Computed values

formula, symmetry, case, observed, method, remark, result
NiCoTi₂Si₂, "Pmc2₁, no. 26", "neutral cobalt-on-nickel antisite, supercell size: 24 atoms", -, mBEEF, "doubtful: the average over energy may be far from the value at the Fermi level itself, and can even change the other way", electronic density of states near the Fermi level (within about 0.4 eV) 0.694 states/eV per atom
WYN₂, "Pnma, no. 62", "(001) surface, 10.4 Å thick film", -, DFT (PBEsol), -, surface energy σ 2.45 J m⁻²
VZr₂Ta₃Hf₃, "R3, no. 146", -, -, DFT (PBEsol), doubtful, k at 589 nm 3.377
Bi₂CuAgSr₂, "Amm2, no. 38", -, -, DFT (PBEsol), -, volume per atom 28.1 Å3/atom
L12 Ir₃Sc, "Pm3̄m, no. 221", "hafnium substitutional on scandium, 1 of 8 replaced", -, r2SCAN+D3(BJ)+SOC, doubtful: it includes the strain energy of another functional's geometry, substitution energy -0.60 eV
Ti₂WS₆, "P3̄1m, no. 162", -, -, DFT (PBEsol), -, volume per atom 18.0 Å3/atom
zinc blende MgSe, "F4̄3m, no. 216", "rhodium substitutional on magnesium, 12.5% Rh doping", "undoped MgSe (zinc blende, F-43m): band gap 4.05 eV (300 K)", DFT (LDA), "doubtful: the moment doesn't fit the electron count, so bands are partly filled on this k-mesh", calculated maximum gap around the Fermi energy 0.647 eV; calculated highest occupied to lowest unoccupied eigenvalue gap 0.000 eV
V4C2Si, Cmcm, "neutral C vacancy, 42-atom cell, from the pure elements", -, r2SCAN+D3(BJ), doubtful: it includes the strain energy of another functional's geometry, defect formation enthalpy ΔH_f 1.97 eV
Ce₄N₂Se₃, "C2/c, no. 15", -, -, DFT (r2SCAN), -, magnetic moment 0.43 μ_B/atom
Bi₂Pd₄Sr, "I4/mcm, no. 140", "neutral hydrogen at an interstitial site, relative to the pure elements, supercell of 28 atoms", -, DFT (r2SCAN), -, defect formation enthalpy ΔH_f 0.47 eV
Mg5Bi, R32, "(10-10) surface, 9.6 Å film", -, r2SCAN+D3(BJ)-ATM, -, workfunction 3.53 eV
YOCl, R-3m, "S substituting for Cl, 1 in 8", -, HSE06+D3(BJ), -, calculated maximum gap around the Fermi energy 3.280 eV; calculated highest occupied to lowest unoccupied eigenvalue gap 1.555 eV; net spin magnetic moment per cell 1 μ_B
Pd₂YMg, "P4/mmm, no. 123", "neutral magnesium vacancy, supercell size: 32 atoms", -, DFT (PBEsol), -, electronic density of states near the Fermi level (within about 0.4 eV) 0.416 states/eV per atom
InSrP, "P3m1, no. 156", "thallium substitutional on indium, 1 of 9 replaced", -, PBEsol+D3, -, substitution energy 0.17 eV
CuBa₂O₃, "Immm, no. 71", "nitrogen substitutional on oxygen (next to 2 Cu), 6.67% N doping", -, DFT (r2SCAN), -, "a-axis length 3.790 angstrom; b lattice parameter 4.163 angstrom; lattice constant c 13.03 angstrom; doped-site bond distance d_avg, averaged over the 2 nearest neighbours 1.983 angstrom; change in cell volume per atom 0.635 %"
HfPt₃La₂Ge₄, "C222, no. 21", -, -, DFT (PBEsol), -, electronic density of states near the Fermi level (within about 0.4 eV) 0.392 states/eV per atom
CoI₃, "R3̄, no. 148", "nanosheet, 3 monolayers", -, r2SCAN+rVV10, -, calculated E_g 1.03 eV
Ni₂HfSi₂, "I4/mmm, no. 139", "zinc substitutional on silicon, 1 of 10 replaced", -, BEEF-vdW, -, substitution energy 1.59 eV
SnAgPd₄, "C2/m, no. 12", -, -, DFT (PBEsol), -, "electronic density of states near the Fermi level (within about 0.2 eV) 0.419 states/eV per atom; polycrystalline shear modulus in the Voigt-Reuss-Hill approximation 45.99 GPa; Young's modulus E in the Hill approximation 126.6 GPa; ν_VRH 0.376; speed of sound (longitudinal, polycrystalline) 4.482 km/s; polycrystalline transverse sound velocity 1.996 km/s"
Al₆AsSb₅, "C2, no. 5", -, -, TPSS, doubtful: it includes the strain energy of another functional's geometry, formation enthalpy -0.18 eV atom⁻¹
AlAuTi, "F4̄3m, no. 216", -, -, PET-OMat-S+D3(BJ) (machine-learned potential), -, bulk elastic modulus 123 GPa
Co3Ni, I4/mmm, "(100) surface, 7.0 Å film", -, BLYP, doubtful: it includes the strain energy of another functional's geometry, surface energy σ 2.05 J m⁻²
PdCoLaP₂, -, "thin film exposing the (110) face, ~8 Å thick ({100} of the parent tetragonal lattice)", -, DFT (r2SCAN), -, electronic density of states near the Fermi level (within about 0.2 eV) 0.581 states/eV per atom
Sc₆AsS₅, "C2/m, no. 12", -, -, HSEsol, -, electronic density of states near the Fermi level (within about 0.4 eV) 0.390 states/eV per atom